With r2SCAN+rVV10, we obtain for Ag3HgGaTe4 (P-43m) a magnetization M of 0.00 μB per atom.

Calculations on LaAuGe (P63mc) with r2SCAN meta-GGA yield a bulk modulus of 86 GPa.

Calculations on CrF7Mo (Cmcm) with r2SCAN+U+rVV10 yield a D_calc of 3.57 g/cm³ and a formation energy ΔEcp relative to the most competing phases of 146 meV atom⁻¹.

With r2SCAN+U, we obtain for TiNb2O3 (P4/mmm) an average volume per atom of 12.1 Å³/atom.

Calculations on S2SeZr (P2_1/m) with HSE06 hybrid DFT yield a computed electronic band gap of 1.28 eV.

With the RPA on the spins' coupling (on r2SCAN+U's orbitals), we obtain for La2MnNiO6 (P-1) a FM stabilisation energy in the random-phase approximation (RPA) of -61 meV per magnetic atom.

Calculations on TiAs (P63/mmc) (no spin) with r2SCAN meta-GGA yield an average volume per atom of 17.3 Å³/atom.

With r2SCAN meta-GGA, we obtain for GeMgP4Sr3 (Pnna) a computed minimum direct band gap of 1.46 eV.

With r2SCAN+rVV10, we obtain for the (112) surface of Mg2Se4Si (I-4) (remark: may be polar) a surface energy per unit area of 1.00 J m⁻².

With r2SCAN meta-GGA, we obtain for Sc4PtSi4 (C2/m) a shear modulus of 69 GPa and an elastic modulus of 173 GPa.

Calculations on FeO6Si2Sr (C2/c) with r2SCAN+U yield an average volume per atom of 11.8 Å³/atom.

With r2SCAN meta-GGA, we obtain for Ba2GaGe2K2 (Pm) an average volume per atom of 42.8 Å³/atom.

With r2SCAN meta-GGA, we obtain for CoS (P6_3mc) a bulk modulus of 69 GPa.

With r2SCAN meta-GGA, we obtain for Cu5In3 (Pm) a D_calc of 8.75 g/cm³, a cohesive energy of 3.30 eV atom⁻¹ and a density of states at the Fermi level of 0.261 per eV per atom.

With r2SCAN meta-GGA, we obtain for the (2-1-12) surface of Cr6IrScTe12 (P-31m) a surface energy per unit area of 0.45 J m⁻².

With r2SCAN meta-GGA, we obtain for Ag2FeMg (P4/mmm) a D_calc of 7.57 g/cm³, a formation energy ΔEcp relative to the most competing phases of 67 meV atom⁻¹, a cohesive energy of 3.08 eV atom⁻¹ and a density of states at the Fermi level of 0.44 per eV per atom.

Calculations on Bi2FeO5 (P42_12) with r2SCAN+U yield a max. atomic moment of 2.91 μ_B, a Js of 0.34 T, a magnitude of the spin polarization at the Fermi level of 100 % and an energy of the lowest non-ferromagnetic order relative to the ferromagnetic state of 5 meV per magnetic atom.

With r2SCAN meta-GGA, we obtain for the (0001) surface of Mn11Nb4V3 (P-3m1) a surface energy per unit area of 2.36 J m⁻².

With r2SCAN meta-GGA, we obtain for Al10Ga4O17 (R-3m) an average volume per atom of 10.4 Å³/atom.

With r2SCAN meta-GGA, we obtain for Fe2Li2O9Ru2 (Pbcn) a bulk modulus of 165 GPa.

Calculations on Fe3Ge4Zn3 (Im-3m) with r2SCAN meta-GGA yield a shear modulus of 29 GPa and an elastic modulus of 78 GPa.

With r2SCAN meta-GGA, we obtain for MgNiH4 (I4/mcm) (remark: the crystal is unstable) a ΔE for H2 release of -2.99 eV per molecule.

Calculations on chalcopyrite CuFeS2 with r2SCAN meta-GGA yield a D_calc of 4.23 g/cm³, a formation energy ΔEcp relative to the most competing phases of -39 meV atom⁻¹ and a cohesive energy of 4.16 eV atom⁻¹. When CuFeS2 (I-42d) is measured, the density is 4.088 g/cm³ (chalcopyrite).

Calculations on Ti2TaCN2 (P-3m1) with r2SCAN meta-GGA yield an enthalpy of formation of -1.36 eV atom⁻¹.